a-Si3N4 surface bearing 4.3 NH2 groups and 4.3 NH groups per nm², reaction [CH3O3S]* + MoCl5 → Cl* + [CH3O3S]MoCl4 at a full inhibitor layer of methanesulfonic acid (bound by MeSO3H + NH2* → CH3SO3* + NH3; 3.4 per nm²), less one molecule per cell,, 1.16 nm² cell by r2SCAN+rVV10 (remark: not checked against measurements; from a constrained structure, not a true saddle; its edge-sharing tetrahedra may be unusually reactive; one patch of a glass that a learned potential made; the slab has a lower form) -> E_TS − E(separated reactants) 2.02 eV, transition-state energy relative to the adsorbed state 3.12 eV